## 3C-SiC (space group F-43m), In substituting for Si, 1 in 27
MS2 results
remark: doubtful: it includes the strain energy of another functional's geometry
ΔE_sub: 4.53 eV